Computed values

the (011) ortho-II Cu6Y2Ba4O13 surface (Ba termination above CuO2 (out of CuO3) and Y and, on the other side, O (out of CuO3) termination above Cu) was studied in DFT (r2SCAN), where its mean surface excess energy per unit area equals 1.16 J/m² and its isotropic part of the mean tensile surface stress equals 0.8 N/m. the (10-116) Mg4TeSe3 surface (space group R3m) (Mg4TeSe3 termination above Mg4TeSe3) was studied in r2SCAN+rVV10, where its mean surface excess energy per unit area equals 0.56 J/m² and its isotropic part of the mean tensile surface stress equals 0.1 N/m. the (10-11) NiCa4O6 surface (space group R-3c) (Ca termination above O and, on the other side, O termination above 2 Ca) was studied in r2SCAN+U, where its mean surface excess energy per unit area equals 1.38 J/m², its occupied surface-state level above the bulk VBM equals 0.59 eV, its empty surface state depth below E_C equals 0.29 eV and its isotropic part of the mean tensile surface stress equals 0.8 N/m. the (111) D03 CoFe3 surface (space group Fm-3m) (Fe termination above Co and, on the other side, Fe termination above Fe and Co) was studied in DFT (r2SCAN), where its mean surface excess energy per unit area equals 2.87 J/m² and its isotropic part of the mean tensile surface stress equals 1.1 N/m.